DFT results

| Compound | Symmetry | System | Functional | Remark | Result |
|---|---|---|---|---|---|
| Y2IrSi | Amm2 | -2% uniaxial strain along [001] | mBEEF | - | density of states within about 0.2 eV of the Fermi energy 0.661 states/eV per atom; ⟨v<sub>F</sub>⟩ 3.361 10⁵ m/s |
| WVMo2S8 | P-6m2 | - | rVV10 | - | C13 12.83 GPa; C33 55.98 GPa; C44 12.51 GPa; largest on-site spin moment 0.780 Bohr magnetons; Voigt-Reuss-Hill Poisson ratio ν<sub>VRH</sub> 0.249 |
| orthorhombic Ba1 Cu3 O5 Sr1 | Amm2 | - | DFT (LDA) | - | density of states within about 0.2 eV of the Fermi energy 0.323 states/eV per atom |
| tetragonal Al1 Pt5 Sn1 | P4/mmm | - | PET-OMat-S (machine-learned potential) | - | bulk modulus K 170 GPa |
| tetragonal Br5 In1 K4 | I4/m | - | SCAN0 | - | calculated energy band gap 4.7 eV |
| tetragonal Au1 Cl1 Rb2 | P4/mmm | - | DFT-r2SCAN | - | formation energy per atom -1.2 eV/atom |
| orthorhombic Ca1 O2 | Cmcm | cell parameters taken from SrO<sub>2</sub> | DFT-HSE06 | - | calculated E<sub>g</sub>^dir 4.686 eV |
| Cu3Ni | P63/mmc | on the lattice of Cu3Al | DFT-HSE06 | - | density of states within about 0.2 eV of the Fermi energy 0.300 states/eV per atom |
| BiSb3S4Te2 | Cm | -1% uniaxial strain along [010] | HISS | - | calculated E<sub>g</sub>^dir 1.056 eV |
| half-Heusler LiCdP | F-43m | - | DFT (LDA) | - | volume 18 Å^3/atom |
| trigonal C1 Hf1 N3 Ta3 | P3m1 | - | DFT-r2SCAN | - | basal-plane ρ<sub>e</sub>-ph at 300 K 58.99 μΩ·cm; 300 K lattice-scattering resistivity along c 38.17 μΩ·cm; electron-phonon interaction constant lambda 0.753; 300 K electron mean free path 3.443 nm |
| NaAgF2 | P21/m | +2% uniaxial strain along [100], other dimensions held | CHGNet 0.3.0 (machine-learned potential) | - | strain energy E<sub>s</sub> 1.039 meV/atom; uniaxial stress (tension positive) 1.181 GPa |
| monoclinic ordered MgScMo<sub>0.5</sub>W<sub>0.5</sub>O<sub>4</sub> | C2/m | pressure: 5 GPa | DFT-r2SCAN | not the ground state | magnetic moment per atom 0.0 μ_B/atom |
| tetragonal Cl4 Cs2 Yb1 | I4/mmm | - | DFT-HSE06 | doubtful | calculated E<sub>g</sub>^dir 2.771 eV |
| tetragonal ordered TiPtCuIn<sub>0.5</sub>Al<sub>0.5</sub> | P-4m2 | - | r²SCAN+rVV10 | - | density of states within about 0.2 eV of the Fermi energy 0.399 states/eV per atom |
| BaAg2Si2 | I4/mmm | -1% biaxial strain in the (110) plane | r²SCAN+SOC | - | volume 22 Å^3/atom |